Calculated properties

orthorhombic hafnium monosilicide (HfSi) in Pnma, no. 62, (201) surface plane, outer planes as cut: Si/HfSi/Hf/Hf at depths of 0.0/0.6/1.2/1.4 Å, axes: 6.9 × 3.8 × 5.2 Å by rev-vdW-DF2 (remark: not checked against measurements) => electron work function 4.57 eV
cassiterite (tin(IV) oxide), Mg_Sn, charge -1, spin 1/2, about Cs symmetry, nucleus: Sn with 6 O at 2.01 to 2.14 Å, 2.14 Å from the atom with the most spin by DD-PBE0 on HSE06 geometries (remark: the isotropic part lacks core polarization) => isotropic ¹¹⁹Sn hyperfine coupling constant A_iso 137 MHz, anisotropic ¹¹⁹Sn hyperfine coupling constant b (A∥ = a + 2b) 5.51 MHz
the aqueous cleavage of the Si-C bond of Si(OH)F2-CH3 (a cluster model of a low-k organosilicate) by F⁻, 3 further explicit waters, etchant at 1 mol/L, associative path by LC-ωPBE-D3(BJ)/SMD//B3LYP-D4 (remark: this method missed its lab check) => Gibbs free energy barrier at 25 °C (largest rise from the reactants or any preceding minimum) 159.3 kJ mol⁻¹, per-bond log10 TST rate (rate in s⁻¹) for 1 M etchant at T = 25 °C -15.1
silicon–carbon bond cleavage by HF under aqueous conditions for SiC or SiCO modeled as the cluster Si(CH2SiH3)F2-CH2SiH3, explicit solvation by 3 further H2O, 1 mol dm⁻³ etchant, by an associative mechanism by ωB97M-V/C-PCM//B3LYP-D4 (remark: this method missed its lab check) => free energy of the pre-reaction complex with respect to the isolated reactants at 25 °C 37.7 kJ mol⁻¹, ΔG‡(TS1) vs. separated reactants (Si–F formation + H transfer, 25 °C) 50.1 kJ mol⁻¹, Gibbs energy of the addition intermediate at 25 °C measured from the isolated reactants 52.7 kJ mol⁻¹, Gibbs energy at 25 °C of the second activated complex (Si–C bond scission and 2 hydrogen transfers) taking the separated reactants as zero 163.8 kJ mol⁻¹, product-complex free energy at 25 °C, referenced to the free reactants -36.0 kJ mol⁻¹
aqueous conversion of [CoCl5(OH)]³⁻ (octahedral, singlet) to [CoCl5(OH)]³⁻ (octahedral, quintet) by LC-ωPBE-D3(BJ)/SMD//B3LYP-D4 with no outer waters (remark: not checked against measurements; a closed shell was kept, though an open one is lower) => standard Gibbs energy change at 25 °C -11.9 kJ mol⁻¹
α-cristobalite SiO2(101) with 4.9 single silanols per nm², etch step (*O)2(*S)SiF + CH3F(g) → (*O)2SiF2 + *S(CH3) (CH3F breaking the Si-S back bond; S in place of one of the site's O neighbours), 1.63 nm² cell by r2SCAN+rVV10 (remark: not checked against measurements) => adsorption energy of the pre-reaction complex (negative if exothermic) -0.42 eV, reaction energy ΔE at the best site identified (product minus isolated reactants) -0.68 eV
orthorhombic disilicon dinitride oxide (Si2N2O) in Cmc2_1, no. 36, O_N-H_i pair, q = -1, S = 1/2, approximately C1 symmetry by r2SCAN on HSE06 geometries (remark: this charge is never the stable one) => net spin magnetization summed over all H sites 0.08 electrons, net spin magnetization summed over all N sites 0.18 electrons, net spin magnetization summed over all O sites 0.22 electrons, net spin magnetization summed over all Si sites 0.51 electrons
step in which adsorbed Ir(CH2CHCH2)2 and adsorbed O react to give adsorbed Ir(CH2CHCH2)(CH2CHCH) and adsorbed OH on Ir(211) by harmonic transition-state theory on rev-vdW-DF2 (remark: this method missed its lab check on barriers) => log10 k_fwd (s⁻¹ per site, unit coverages) at 200 °C -2.1, log10 k_fwd (s⁻¹ per site, unit coverages) at 300 °C 0.4, log10 k_fwd (s⁻¹ per site, unit coverages) at 400 °C 2.2, log10 of the reverse rate constant in s⁻¹ at 300 °C, per site at unit coverages -0.3
monoclinic HfO2 in P21/c, interstitial B, net spin 0 μB at charge -1 and 1 μB at charge -2 by DFT (r2SCAN) (remark: one charge is never the lowest (negative U); such energies were too low in their lab check) => E_opt (vertical), electron photoionization to the conduction band from charge -2 1.73 eV
4L MoSe2 with the stacking sequence AbA/BcB/CaC/AcA, stacking sequence read from the bottom up, capital letters denote anions by r2SCAN+rVV10 => lattice constant set equal to that of the freestanding monolayer 3.302 Å
reaction H2* → 2 H* on Si-terminated hexagonal MoSi2(10-11) by harmonic transition-state theory on rev-vdW-DF2 (remark: this method missed its lab check on barriers) => log₁₀ of the forward rate constant kf (s⁻¹) at 200 °C 3.0, log₁₀ of the forward rate constant kf (s⁻¹) at 300 °C 4.1, log₁₀ of the forward rate constant kf (s⁻¹) at 400 °C 4.8, log10 of the reverse rate constant in s⁻¹ at 300 °C, per site at unit coverages 0.4, log10 of the reaction probability per incident gas molecule at 300 °C -7.2
amorphous InGaZnO4, Ga atom (bonded to 4 O; 3.85 Å from the defect) at an O vacancy holding two H (charge +2; as one H on metal and a hydroxyl; the missing O was bonded to 1 In, 1 Ga and 1 Zn; nearest metals Zn at 1.9 Å, Ga at 2.0 Å, In at 2.5 Å, Ga at 2.7 Å and Ga at 3.1 Å) by DFT (r2SCAN) (remark: not checked against measurements; a learned potential made the glass; without the cell's charged background, about 0.2 eV higher per unit of positive charge; with the core hole its sign may differ) => Ga 1s binding energy shift in the initial-state approximation, relative to the Ga mean in the pristine film -0.11 eV, Ga 1s BE shift (initial state only, same atom, defective minus pristine) -0.17 eV
Sb_3 cluster on the clean α-Al2O3(0001) surface, most stable configuration found, no reaction with the surface by rev-vdW-DF2 (remark: the same calculation in r2SCAN+rVV10 missed its lab check; the flat form isn't level) => −E_form per atom of the adsorbed cluster, relative to isolated adatoms (positive = stable) 1.26 eV, energy to remove one atom from the cluster as an isolated adatom 1.66 eV, mean adsorption energy per atom relative to free atoms (positive = exothermic) 2.49 eV
elemental silicon (Si), Ga_Si-V_Si pair, overall spin moment 1 μB when the defect charge is 0, 2 μB when it is -1 by DD-r2SCAN (remark: the spin is unsure) => (0/-1) CTL above the VBM 0.61 eV, (0/-1) CTL below the CBM 0.54 eV
CH3CH(CH3)CH3 on the Al-terminated (001) surface of θ-phase CuAl2 by rev-vdW-DF2 => change in zero-point energy upon adsorption 0 eV, adsorbate net charge from Bader charge analysis -0.08 e, ΔΦ upon adsorption (1 adsorbate per 1.46 nm²) -0.12 eV, highest adsorbate normal-mode frequency (harmonic approximation) 2991 cm^-1
Si-terminated TiSi(210) (lattice constants b < c < a) with adsorbed TiCl4 by RPBE//rev-vdW-DF2 (remark: the same calculation in rev-vdW-DF2 missed its lab check) => binding energy to the surface (negative if bound) -0.79 eV, formation energy (reference species: Ti(s), HCl(g), H2(g)) -5.46 eV
non-defect O atom near the interface of a-In2O3 with an a-HfO2 overlayer, 0.7 Å into the amorphous HfO2 from interface 2, total charge +1, reaction: O-H → H on another O, sought towards the channel's middle by HISS (remark: one path at one site in one model; not checked against measurements) => forward reaction barrier 0.84 eV, reverse activation energy 1.16 eV, reaction energy -0.33 eV
single Cu adatom on one layer of pseudomorphic Ag on Mo(110) by r2SCAN+rVV10 (remark: the clean slab's structure differs between functionals; the added element's arrangement is assumed) => exchange-reaction energy with a surface atom -0.759 eV
amorphous In-Ga oxide (In:Ga = 3:1), O atom (bonded to 4 In; to 3 In without the defect; 3.33 Å from the defect) at an O vacancy (charge +2; the missing O was bonded to 3 In and 1 Ga; nearest metals In at 2.4 Å, In at 2.4 Å, In at 2.7 Å, Ga at 3.0 Å and Ga at 3.5 Å) by DFT (r2SCAN) (remark: such values missed their lab check; a learned potential made the glass; includes a lasting rearrangement of the glass; the sign means little, as η is near 1) => ¹⁷O NMR quadrupolar coupling parameter C_Q -2.81 MHz, quadrupolar asymmetry parameter ηQ 0.94
tetragonal (P42/nmc) ZrO2, clamped to the polar phase's (001) plane at +2% biaxial strain, in its own lowest orientation by r2SCAN+rVV10 (remark: not checked against measurements; the tetragonal cell is distorted, and is tetragonal only on average) => mean optical dielectric constant 4.82
gas-phase dissociative electron attachment e⁻ + Zr(NEt2)2 → Zr(NEt2)⁻ + NEt2 by B2GP-PLYP-D3(BJ)//ωB97X-D3(BJ) (remark: not checked against measurements; a ground state's spin is unsure; spin-contaminated; an electronic state is unsure) => thermodynamic threshold (T = 0 K) 3.58 eV
bare (0001) β-Si3N4, Si atom (bonded to 4 Cl, and to N of the surface) of intact adsorbed SiCl4, θ = 0.67 nm⁻² by PBEsol ΔSCF on r2SCAN+rVV10 geometries (remark: not checked against measurements; the surface is metastable, as it has a lower form; at best metastable, as a reacted form is lower; less sure, as electrons probably drifted into a level that the hole pulls down) => EB(Si 2p3/2) − EB(Si 2p3/2 of Si bonded to 4 Cl in gas-phase SiCl4) -0.41 eV
gaseous InCl2(OAc) by PBE0-D3(BJ) => In-Cl internuclear separation (center-ligand) 2.300 Å, In-O internuclear separation (center-ligand) 2.170 Å, central In atomic charge from intrinsic atomic orbitals 1.16 e, Bader charge of the central In atom 1.76 e
bare tungsten(110), reaction MoO2Cl2 → MoO2Cl* + Cl* at a full inhibitor layer of 3-hexyne (bound by hexyne → C6H9* + ½ H2; 3.4 per nm²), surface cell area 1.48 nm² by r2SCAN+rVV10 (remark: not checked against measurements; the top may be a constrained point on the way into the layer) => saddle-point energy relative to the isolated reactants -0.14 eV